Simulation summary

## SnAg6Mg8, thin (10-11)-oriented layer, about 13 Å thick (on the ordered crystal's own axes), with Zn for the outermost Ag
HSE06 hybrid DFT results
electronic density of states near the Fermi level (within about 0.2 eV): 0.361 states/eV per atom

## SnZnTl2Se4 [I-42m]
r2SCAN meta-GGA results
formation energy: -0.57 eV per atom

## Al4InZn3Sr2 [C222], point defect Li_Zn (4-fold site), 1 in 9
HSE06 hybrid DFT results
electronic density of states near the Fermi level (within about 0.4 eV): 0.281 states/eV per atom

## Zr8Ti15VMo8 [I4mm]
HISS results
electronic density of states near the Fermi level (within about 0.4 eV): 0.997 states/eV per atom

## Pd4V3 [P6/mmm], point defect Pd_V[0], 28-atom cell, Pd-rich
r2SCAN meta-GGA results
E_f: -0.13 eV

## Al6AuAg5Sc6 [P3]
r2SCAN meta-GGA results
atomic volume: 18.6 Å^3/atom

## ordered GaSe0.75S0.25 [Pmn2_1], point defect Se_S[0], 32-atom cell, from the pure elements
rVV10 results
E_f: 0.35 eV

## Sn2Au2Sb [Cmc2_1], point defect Cd_Sn (next to 3 Au and 1 Sb), 1 in 12
HSE06 hybrid DFT results
remark: doubtful: it includes the strain energy of another functional's geometry
substitutional energy: -0.38 eV

## Ta2FeInO8 [Cm]
r2SCAN meta-GGA results
total magnetic moment per atom: 0.42 Bohr magnetons per atom

## Bi2O2S [C2/c], point defect Pb_Bi, 1 in 16
HSE06 hybrid DFT results
calculated largest gap near EF: 1.452 eV
calculated E_LUMO − E_HOMO: 0.398 eV
largest atomic spin magnetic moment: 0.301 μ_B

## Ag2CaGeSi [I4mm], point defect Ge_Si[0], 25-atom cell
r2SCAN meta-GGA results
average outward breathing displacement of the defect's nearest neighbours: 0.059 Å
largest displacement of a host atom: 0.061 Å

## ZnNb4C2P [P-6m2]
GGA-PBEsol results
electronic density of states near the Fermi level (within about 0.4 eV): 0.328 states/eV per atom